{"compound": "As_Se point defect in suspended monolayer 1T-ZrSe2", "method": "rev-vdW-DF2", "most stable charge with Fermi level in mid gap [e]": -1}
{"compound": "(10-11) facet of Ni2Al3, Al-terminated, with adsorbed Al atoms", "system": "1.21 nm² of surface per periodic cell", "method": "optB88-vdW//rev-vdW-DF2", "remark": "not checked against measurements; the program warned about an electronic state", "mean formation energy per adsorbate (6.6 per nm², against Al(s)) [eV]": -0.11, "mean formation energy per adsorbate (8.3 per nm², against Al(s)) [eV]": -0.12, "mean formation energy per adsorbate (10.8 per nm², against Al(s)) [eV]": -0.09, "mean formation energy per adsorbate (12.4 per nm², against Al(s)) [eV]": -0.08}
{"compound": "clean Ru(0001) compared with amorphous SiO2 with an OH density of 4.1 nm⁻²", "system": "initial uptake of RuO4 after the inhibitor aniline (100 Pa; a full layer wherever it stays), 10 Pa precursor partial pressure", "method": "transition-state theory on optB88-vdW//r²SCAN+rVV10 (no better than guessing on published processes)", "remark": "r2SCAN+rVV10 missed its lab check on sticking probabilities; first steps on ideal surfaces, not a film's selectivity; one patch of a glass that a learned potential made; the limits are for a further step that takes 1 s or no time; the slab has a lower form; this approach missed its lab check on selectivity; uptake on Ru(0001) may be too high", "lower limit of log10 of the uptake rate on Ru(0001) over that on SiO2 (150 °C)": 10.1, "lower limit of log10 of the uptake rate on Ru(0001) over that on SiO2 (250 °C)": 9.0, "lower limit of log10 of the uptake rate on Ru(0001) over that on SiO2 (350 °C)": 8.2, "upper limit of log10 of the uptake rate on Ru(0001) over that on SiO2 (150 °C)": 22.2, "upper limit of log10 of the uptake rate on Ru(0001) over that on SiO2 (250 °C)": 21.1, "upper limit of log10 of the uptake rate on Ru(0001) over that on SiO2 (350 °C)": 20.3}
{"compound": "gas-phase DEA channel MgCl(NCO) + e⁻ → MgCl + NCO⁻", "method": "PBE0-D3(BJ)//ωB97X-D3(BJ)", "remark": "not checked against measurements", "thermochemical threshold energy at 0 K [eV]": 1.16}
{"compound": "clean Mo(110) surface", "system": "surface Mo atom (bonded to 10 Mo, and to O and S of the adsorbate; 0.1 Å above the adsorbate-free surface's top heavy atom) beside reacted MeSO3H (split into CH3OS (on Mo), O (on Mo) and OH (on Mo)), adsorbate coverage of 0.89 per nm²", "method": "PBEsol ΔSCF on r²SCAN+rVV10 geometries", "remark": "its lab check passed, but had no case like this; other products may be lower", "core-level Mo 3d5/2 binding energy (from the Fermi level, calibrated to one measured line) [eV]": 227.91, "core-level Mo 3d5/2 binding-energy shift (relative to the substrate's own line) [eV]": 0.01}
{"compound": "amorphous SiO2 with 4.1 OH per nm²", "system": "reaction OH* + HCOOH → O2CH* + H2O, 1.45 nm² cell, gas at 10 Pa", "method": "transition-state theory on optB88-vdW//r²SCAN+rVV10", "remark": "r2SCAN+rVV10 missed its lab check on sticking probabilities; a higher saddle may lie on the way; an unconfirmed saddle; one patch of a glass that a learned potential made; other bonds change too; the slab has a lower form; with estimated vibrations", "log10 of the net rate per site in s⁻¹, ignoring competing reactions (150 °C)": -2.0, "log10 of the net rate per site in s⁻¹, ignoring competing reactions (250 °C)": -1.8, "log10 of the net rate per site in s⁻¹, ignoring competing reactions (350 °C)": -1.7, "log10 of the net rate per site in s⁻¹, ignoring competing reactions (450 °C)": -1.6}
{"compound": "AbC BaC-stacked antiparallel heterobilayer of PtSe2 on HfS2", "system": "anion positions in capital letters, lowest plane first, strained to remove the lattice mismatch", "method": "HSE06 on r²SCAN+rVV10 geometries", "remark": "not checked against measurements", "valence band maximum relative to the vacuum above (at Γ) [eV]": -6.020, "share of the valence band maximum on layer 1 from the bottom [%]": 0.00, "share of the valence band maximum on layer 2 from the bottom [%]": 100, "conduction band minimum relative to the vacuum above (at M) [eV]": -5.015, "share of the conduction band minimum on layer 1 from the bottom [%]": 100, "share of the conduction band minimum on layer 2 from the bottom [%]": 0.00}
{"compound": "Ti(CH3CH(CH3)O)4(NH2) adsorbed on N/Ti-terminated TiN(100)", "method": "r²SCAN+rVV10//rev-vdW-DF2", "remark": "the same calculation in rev-vdW-DF2 missed its lab check", "formation energy (against Ti(s), CH4(g), H2O(g), NH3(g) and H2(g)) [eV]": -0.43}
{"compound": "Si", "system": "migration of the helium interstitial, path: the lowest for long-range travel, charge 0", "method": "PBEsol", "remark": "the same calculation in r2SCAN missed its lab check", "migration volume (positive if pressure raises the barrier) [Å³]": 1.9, "slope of the migration barrier with tensile biaxial strain in the (001) plane [meV/%]": -13, "slope of the migration barrier with tensile strain under uniaxial stress along [110] (minimum over orientations) [meV/%]": -27, "slope of the migration barrier with tensile strain under uniaxial stress along [110] (maximum over orientations) [meV/%]": 15}
{"compound": "hydrogenated amorphous silicon nitride (SiN:H) with 20% H (modelled as Si44N62H26)", "system": "reaction Si-H + H2O → Si-OH + H2 of one molecule with one Si-H bond, at one 1.47 Å bond picked as typical, with the attacked Si bonded to 1 H and 3 N, and the leaving H to 1 Si", "method": "PBE0-D3(BJ) on r²SCAN+rVV10 geometries", "remark": "not checked against measurements; the glass is a bond-switching model", "energy of the molecule beside the bond before it reacts (relative to the free gas and the empty glass) [eV]": -0.77}
{"compound": "the reaction RhCl(PF3)2* + H* → Rh(PF3)2* + HCl* on Si-terminated MnP-type RhSi(011) (axes b < a < c)", "method": "optB88-vdW//rev-vdW-DF2", "remark": "the same calculation in rev-vdW-DF2 missed its lab check", "activation barrier from the separately adsorbed reactants [eV]": 1.38}
{"compound": "gaseous 4-MeOC6H4NH2", "system": "name: 4-methoxyaniline", "method": "B2GP-PLYP-D3(BJ)//ωB97X-D3(BJ)", "remark": "not checked against measurements; the ion is at best metastable", "adiabatic electron affinity (the anion is in loosely held pieces) [eV]": -0.50}